vanadium monoxide (VO) (Pmmn, orthorhombic) by the RPA on the spins' coupling (on r2SCAN+U's orbitals) → FM stabilisation energy in the random-phase approximation (RPA) -376 meV per magnetic atom
ordered Ba0.5Sr0.5Ge2 (P-3m1, trigonal) by r2SCAN → shear modulus of elasticity 32 GPa, Young modulus 80 GPa
delafossite CuAlO2 (R-3m) by r2SCAN+rVV10 → net spin moment 0.00 Bohr magnetons per atom
NiCo3S4 (Pmn21, orthorhombic) by r2SCAN+rVV10 → atomic volume 17.3 Å3/atom
Li2CuFeO4 (P2/c, monoclinic) by r2SCAN+U → formation enthalpy -1.57 eV per atom
MgFe2Ir4Al (I41/amd, tetragonal), (102) surface plane by r2SCAN → work function φ 4.81 eV
MnZnAl2 (P4/mmm) by r2SCAN → formation enthalpy -0.12 eV per atom
Sc2Mn7 (P1, triclinic) by r2SCAN → net spin moment 0.00 Bohr magnetons per atom